DFT results

pair of neutral Al and Fe atoms in vacuum, lowest electronic state found, classical scattering by the repulsive part of the potential, Al striking Fe at rest, by laboratory energy | scalar-relativistic r2SCAN (remark: not checked against measurements) | nuclear stopping cross section at 148 eV 187 eV Å² | nuclear stopping cross section at 445 eV 333 eV Å² | nuclear stopping cross section at 1483 eV 520 eV Å² | nuclear stopping cross section at 4449 eV 712 eV Å²
pair of neutral Sr and Cd atoms in vacuum, lowest electronic state found, classical scattering by the repulsive part of the potential, Sr striking Cd at rest, by laboratory energy | scalar-relativistic r2SCAN (remark: not checked against measurements) | nuclear stopping cross section at 178 eV 442 eV Å² | nuclear stopping cross section at 534 eV 829 eV Å² | nuclear stopping cross section at 1779 eV 1570 eV Å² | nuclear stopping cross section at 5338 eV 2470 eV Å²
pair of neutral Sn and Ir atoms in vacuum, lowest electronic state found, classical scattering by the repulsive part of the potential, Ir striking Sn at rest, by laboratory energy | scalar-relativistic r2SCAN (remark: not checked against measurements) | nuclear stopping cross section at 262 eV 691 eV Å² | nuclear stopping cross section at 786 eV 1370 eV Å² | nuclear stopping cross section at 2619 eV 2640 eV Å² | nuclear stopping cross section at 7858 eV 4470 eV Å²
pair of neutral S and Ti atoms in vacuum, lowest electronic state found, classical scattering by the repulsive part of the potential, Ti striking S at rest, by laboratory energy | scalar-relativistic r2SCAN (remark: not checked against measurements) | nuclear stopping cross section at 249 eV 381 eV Å² | nuclear stopping cross section at 748 eV 685 eV Å² | nuclear stopping cross section at 2493 eV 1060 eV Å² | nuclear stopping cross section at 7479 eV 1410 eV Å²
pair of neutral O and Ir atoms in vacuum, lowest electronic state found, classical scattering by the repulsive part of the potential, O striking Ir at rest, by laboratory energy | scalar-relativistic r2SCAN (remark: not checked against measurements) | nuclear stopping cross section at 108 eV 42.4 eV Å² | nuclear stopping cross section at 325 eV 80.8 eV Å² | nuclear stopping cross section at 1083 eV 145 eV Å² | nuclear stopping cross section at 3250 eV 212 eV Å²
an isolated pair of neutral As and Pt atoms, lowest electronic state found, classical scattering by the repulsive part of the potential, As striking Pt at rest, by laboratory energy | scalar-relativistic r2SCAN (remark: not checked against measurements) | nuclear stopping cross section at 138 eV 261 eV Å² | nuclear stopping cross section at 415 eV 519 eV Å² | nuclear stopping cross section at 1384 eV 982 eV Å² | nuclear stopping cross section at 4152 eV 1640 eV Å²
pair of neutral Mo and Lu atoms in vacuum, lowest electronic state found, classical scattering by the repulsive part of the potential, Mo striking Lu at rest, by laboratory energy | scalar-relativistic r2SCAN (remark: not checked against measurements) | nuclear stopping cross section at 155 eV 332 eV Å² | nuclear stopping cross section at 465 eV 665 eV Å² | nuclear stopping cross section at 1548 eV 1310 eV Å² | nuclear stopping cross section at 4645 eV 2210 eV Å²
an isolated pair of neutral N and Kr atoms, lowest electronic state found, classical scattering by the repulsive part of the potential, N striking Kr at rest, by laboratory energy | scalar-relativistic r2SCAN (remark: not checked against measurements) | nuclear stopping cross section at 117 eV 74.3 eV Å² | nuclear stopping cross section at 350 eV 130 eV Å² | nuclear stopping cross section at 1167 eV 197 eV Å² | nuclear stopping cross section at 3501 eV 258 eV Å²
pair of neutral As and Pb atoms in vacuum, lowest electronic state found, classical scattering by the repulsive part of the potential, As striking Pb at rest, by laboratory energy | scalar-relativistic r2SCAN (remark: not checked against measurements) | nuclear stopping cross section at 136 eV 267 eV Å² | nuclear stopping cross section at 408 eV 521 eV Å² | nuclear stopping cross section at 1362 eV 997 eV Å² | nuclear stopping cross section at 4085 eV 1640 eV Å²
pair of neutral Zn and Mo atoms in vacuum, lowest electronic state found, classical scattering by the repulsive part of the potential, Mo striking Zn at rest, by laboratory energy | scalar-relativistic r2SCAN (remark: not checked against measurements) | nuclear stopping cross section at 247 eV 492 eV Å² | nuclear stopping cross section at 740 eV 910 eV Å² | nuclear stopping cross section at 2468 eV 1670 eV Å² | nuclear stopping cross section at 7403 eV 2720 eV Å²
pair of neutral Pd and Hg atoms in vacuum, lowest electronic state found, classical scattering by the repulsive part of the potential, Pd striking Hg at rest, by laboratory energy | scalar-relativistic r2SCAN (remark: not checked against measurements) | nuclear stopping cross section at 153 eV 390 eV Å² | nuclear stopping cross section at 459 eV 764 eV Å² | nuclear stopping cross section at 1531 eV 1470 eV Å² | nuclear stopping cross section at 4592 eV 2480 eV Å²
pair of neutral F and Y atoms in vacuum, lowest electronic state found, classical scattering by the repulsive part of the potential, Y striking F at rest, by laboratory energy | scalar-relativistic r2SCAN (remark: not checked against measurements) | nuclear stopping cross section at 568 eV 451 eV Å² | nuclear stopping cross section at 1704 eV 825 eV Å² | nuclear stopping cross section at 5680 eV 1370 eV Å² | nuclear stopping cross section at 17039 eV 1850 eV Å²
pair of neutral Hg and Tl atoms in vacuum, lowest electronic state found, classical scattering by the repulsive part of the potential, Tl striking Hg at rest, by laboratory energy | scalar-relativistic r2SCAN (remark: not checked against measurements) | nuclear stopping cross section at 202 eV 636 eV Å² | nuclear stopping cross section at 606 eV 1270 eV Å² | nuclear stopping cross section at 2019 eV 2480 eV Å² | nuclear stopping cross section at 6057 eV 4280 eV Å²
pair of neutral Lu and Hf atoms in vacuum, lowest electronic state found, classical scattering by the repulsive part of the potential, Lu striking Hf at rest, by laboratory energy | scalar-relativistic r2SCAN (remark: not checked against measurements) | nuclear stopping cross section at 198 eV 498 eV Å² | nuclear stopping cross section at 594 eV 1000 eV Å² | nuclear stopping cross section at 1980 eV 2030 eV Å² | nuclear stopping cross section at 5941 eV 3640 eV Å²
pair of neutral I and Hf atoms in vacuum, lowest electronic state found, classical scattering by the repulsive part of the potential, I striking Hf at rest, by laboratory energy | scalar-relativistic r2SCAN (remark: not checked against measurements) | nuclear stopping cross section at 171 eV 486 eV Å² | nuclear stopping cross section at 513 eV 925 eV Å² | nuclear stopping cross section at 1711 eV 1730 eV Å² | nuclear stopping cross section at 5133 eV 2930 eV Å²
an isolated pair of neutral N and As atoms, lowest electronic state found, classical scattering by the repulsive part of the potential, As striking N at rest, by laboratory energy | scalar-relativistic r2SCAN (remark: not checked against measurements) | nuclear stopping cross section at 635 eV 404 eV Å² | nuclear stopping cross section at 1905 eV 688 eV Å² | nuclear stopping cross section at 6349 eV 1060 eV Å² | nuclear stopping cross section at 19047 eV 1390 eV Å²